cubic MgO in Fm-3m, #225, Cr-for-Mg substitution (Cr_Mg), charge 0, spin 2, about D4h symmetry, nucleus: Mg with 6 O at 2.05 to 2.11 Å, 4.23 Å from the atom with the most spin, mean of 4 alike by DD-PBE0 on HSE06 geometries → ²⁵Mg nuclear quadrupole coupling constant -3.11 MHz, spin-up minus spin-down electron count in the atom's Voronoi cell 0.003 electrons